| Formula | Case | Theory | Remark | Result |
|---|---|---|---|---|
| amorphous InGaZnO4 | In atom (bonded to 5 O and 1 H; to 5 O without the defect; 2.08 Å from the defect) at interstitial H (charge -1; as H on metal; nearest metals Zn at 1.8 Å, Ga at 1.8 Å, In at 2.1 Å, In at 2.7 Å and Zn at 3.1 Å) | r2SCAN meta-GGA | such values missed their lab check, which had only other elements; a learned potential made the glass; usually not the lowest form at this charge | ¹¹⁵In quadrupolar coupling constant C_Q 271 MHz; EFG tensor asymmetry 0.42 |
| am-In2O3 | In atom (neighbours O at 2.09, 2.12, 2.14, 2.17 and 2.20 Å; nearest metal In at 3.09 Å; 2.15 Å from the defect) at an O vacancy (charge +2; the missing O was bonded to 3 In; nearest metals In at 2.2 Å, In at 2.6 Å, In at 2.7 Å, In at 3.4 Å and In at 3.7 Å) | HSE06 on r²SCAN geometries | such values missed their lab check, which had only other elements; a learned potential made the glass; includes a lasting rearrangement of the glass | ¹¹⁵In quadrupolar coupling constant C_Q 323 MHz; EFG tensor asymmetry 0.55 |
| non-crystalline In–Ga–Zn oxide with [In]:[Ga]:[Zn] = 4:2:3 | In atom (bonded to 5 O and 1 H; to 6 O without the defect; 2.02 Å from the defect) at an O vacancy holding one H (charge -1; as H on metal; the missing O was bonded to 2 In and 2 Zn; nearest metals In at 2.1 Å, Zn at 2.2 Å, Zn at 2.3 Å, In at 2.4 Å and In at 2.8 Å) | HSE06 on r²SCAN geometries | such values missed their lab check, which had only other elements; a learned potential made the glass; it may ionize in a larger cell; metals trap two of the electrons, and in HSE06 such forms are almost never as stable as charge +1 | ¹¹⁵In quadrupolar coupling constant C_Q 190 MHz |
| non-crystalline In–Ga–Zn oxide with [In]:[Ga]:[Zn] = 3:1:2 | In atom (bonded to 6 O; 3.67 Å from the defect) at an O vacancy holding one H (charge -1; as H on metal; the missing O was bonded to 2 In, 1 Ga and 1 Zn; nearest metals Ga at 1.9 Å, Zn at 1.9 Å, In at 2.1 Å, In at 2.3 Å and In at 3.7 Å) | LAK on r²SCAN geometries | such values missed their lab check, which had only other elements; a learned potential made the glass; metals trap two of the electrons, and in HSE06 such forms are almost never as stable as charge +1 | ¹¹⁵In quadrupolar coupling constant C_Q 125 MHz |
| amorphous InGaO_x (In/Ga = 1/1) | In atom (bonded to 5 O at 2.12 to 2.26 Å), defect-free, quenched sample 4 | r²SCAN with semicore states | such values missed their lab check, which had only other elements; a learned potential made the glass | ¹¹⁵In quadrupolar coupling constant C_Q 303 MHz |
| non-crystalline In–Ga–Zn oxide with [In]:[Ga]:[Zn] = 1:1:2 | In atom (bonded to 6 O at 2.04 to 2.30 Å), defect-free, quenched sample 2 | HSE06 on r²SCAN geometries | such values missed their lab check, which had only other elements; a learned potential made the glass | ¹¹⁵In quadrupolar coupling constant C_Q -317 MHz |
| amorphous In-Ga-Zn oxide (In:Ga:Zn = 5:1:6) | In atom (bonded to 4 O; to 5 O without the defect; 2.72 Å from the defect) at an O vacancy holding one H (charge -1; as H on metal; the missing O was bonded to 1 In, 1 Ga and 1 Zn; nearest metals Ga at 1.8 Å, Zn at 2.1 Å, In at 2.7 Å, In at 3.0 Å and Zn at 3.0 Å) | LAK on r²SCAN geometries | such values missed their lab check, which had only other elements; a learned potential made the glass; it may ionize in a larger cell; metals trap two of the electrons, and in HSE06 such forms are almost never as stable as charge +1; includes a lasting rearrangement of the glass | ¹¹⁵In quadrupolar coupling constant C_Q -264 MHz |
| non-crystalline In–Ga–Zn oxide with [In]:[Ga]:[Zn] = 10:1:1 | In atom (bonded to 6 O; 3.69 Å from the defect) at an O vacancy holding one H (charge -1; as H on metal; the missing O was bonded to 4 In; nearest metals In at 1.7 Å, In at 1.9 Å, In at 2.2 Å, In at 3.1 Å and In at 3.7 Å) | HSE06 on r²SCAN geometries | such values missed their lab check, which had only other elements; a learned potential made the glass; it may ionize in a larger cell; metals trap two of the electrons, and in HSE06 such forms are almost never as stable as charge +1 | ¹¹⁵In quadrupolar coupling constant C_Q 84 MHz |
| non-crystalline In–Ga–Zn oxide with [In]:[Ga]:[Zn] = 2:1:3 | In atom (bonded to 6 O; 3.68 Å from the defect) at interstitial H (charge -1; as H on metal; nearest metals Zn at 1.6 Å, Zn at 1.7 Å, In at 2.9 Å, In at 3.1 Å and Zn at 3.3 Å) | r2SCAN meta-GGA | such values missed their lab check, which had only other elements; a learned potential made the glass; usually not the lowest form at this charge; the sign means little, as η is near 1 | ¹¹⁵In quadrupolar coupling constant C_Q -162 MHz; EFG tensor asymmetry 0.94 |
| amorphous InZnO_x (In/Zn = 2/1) | In atom (bonded to 5 O; 3.84 Å from the defect) at interstitial H (charge -1; as H on metal; nearest metals In at 1.9 Å, In at 2.1 Å, In at 3.6 Å, In at 3.7 Å and In at 3.8 Å) | r2SCAN meta-GGA | such values missed their lab check, which had only other elements; a learned potential made the glass; usually not the lowest form at this charge | ¹¹⁵In quadrupolar coupling constant C_Q 250 MHz; EFG tensor asymmetry 0.29 |
| amorphous In-Ga-Zn oxide (In:Ga:Zn = 1:4:1) | In atom (bonded to 5 O at 2.08 to 2.20 Å), defect-free, quenched sample 2 | HSE06 on r²SCAN geometries | such values missed their lab check, which had only other elements; a learned potential made the glass | ¹¹⁵In quadrupolar coupling constant C_Q 97 MHz |
| non-crystalline In–Ga–Zn oxide with [In]:[Ga]:[Zn] = 2:1:1 | In atom (bonded to 5 O; 3.27 Å from the defect) at interstitial H (charge -1; as H on metal; nearest metals Zn at 1.7 Å, In at 2.0 Å, Ga at 2.7 Å, In at 3.2 Å and In at 3.3 Å) | r2SCAN meta-GGA | such values missed their lab check, which had only other elements; a learned potential made the glass; usually not the lowest form at this charge | ¹¹⁵In quadrupolar coupling constant C_Q -305 MHz; EFG tensor asymmetry 0.28 |
| non-crystalline In–Ga–Zn oxide with [In]:[Ga]:[Zn] = 1:1:4 | In atom (bonded to 5 O at 2.05 to 2.23 Å), defect-free, quenched sample 3 | HSE06 on r²SCAN geometries | such values missed their lab check, which had only other elements; a learned potential made the glass; the sign means little, as η is near 1 | ¹¹⁵In quadrupolar coupling constant C_Q 261 MHz |
| amorphous In-Ga oxide (In:Ga = 3:1) | In atom (bonded to 5 O; to 6 O without the defect; 2.50 Å from the defect) at an O vacancy (charge +2; the missing O was bonded to 4 In and 1 Ga; nearest metals Ga at 2.2 Å, In at 2.2 Å, In at 2.4 Å, In at 2.5 Å and In at 2.6 Å) | r2SCAN meta-GGA | such values missed their lab check, which had only other elements; a learned potential made the glass; includes a lasting rearrangement of the glass | ¹¹⁵In quadrupolar coupling constant C_Q -68 MHz; EFG tensor asymmetry 0.20 |
| amorphous In-Ga-Zn oxide (In:Ga:Zn = 2:1:2) | In atom (bonded to 6 O at 2.17 to 2.38 Å), defect-free, quenched sample 1 | r²SCAN with semicore states | such values missed their lab check, which had only other elements; a learned potential made the glass | ¹¹⁵In quadrupolar coupling constant C_Q 188 MHz |
| amorphous InZnO_x (In/Zn = 1/1) | In atom (bonded to 6 O at 2.12 to 2.41 Å), defect-free, quenched sample 3 | r²SCAN with semicore states | such values missed their lab check, which had only other elements; a learned potential made the glass | ¹¹⁵In quadrupolar coupling constant C_Q 203 MHz |